Computed values

When NaNbO2 (P6_3/mmc) (temperature: 300) is calculated with r2SCAN, the c-axis phonon thermal conductivity κ_ph at T = 300 K (Boltzmann transport equation, r²SCAN meta-GGA) is 8.78 W m⁻¹ K⁻¹.
When Zr4NbN2 (I4/mmm) (spin-orbit: if heavy) is calculated with linear response in r²SCAN, the r2SCAN e-ph coupling parameter λ (incl. SOC correction, if any) is 1.37.
We ran r²SCAN+D4 on HfTa2 (P-3m1) and found that its total magnetic moment per atom is 0.00 μB per atom.
We ran r²SCAN+rVV10 on Y5C18P4 (P321) and found that its total magnetic moment per atom is 0.00 μB per atom.